According to r2SCAN+rVV10, AlCl3 adsorbed on a full inhibitor layer of aniline (bound by aniline → C6H6N* + ½ H2; 1.9 per nm²), less one molecule per cell, on bare Ru(0001) (1.57 nm² cell) has a shortest distance from the molecule's Cl to the surface's Ru of 2.49 Å, a shortest distance from the molecule's Al to the surface's Ru of 2.46 Å, a height of the precursor's Al above the undisturbed layer's top heavy atom of 0.0 Å and a net Bader charge of the adsorbed molecule of -0.04 e.